compound & theory & elastic shear modulus [GPa] & E [GPa] \\
\hline
ThCr2Si2-type As$_2$BaNi$_2$ & r2SCAN & 29 & 77 \\